DFT results

LAK on r²SCAN geometries gives an H atom (of a hydroxyl; nearest O at 1.016 and 1.57 Å; its O has Ga at 1.91 Å (which has 3 O), In at 2.31 Å (6 O), In at 2.44 Å (5 O)) at interstitial H (charge -1; as a hydroxyl; nearest metals Ga at 2.3 Å, Ga at 2.6 Å, In at 2.9 Å, Ga at 2.9 Å and Zn at 3.0 Å) in amorphous InGaZnO4 (cooled at 270 K/ps) (remark: such values missed their lab check, which had only other elements; a learned potential made the glass; metals trap two of the electrons, and in HSE06 such forms are almost never as stable as charge +1; includes a lasting rearrangement of the glass) a ²H C_Q of 0.162 MHz and an EFG asymmetry parameter η of 0.12.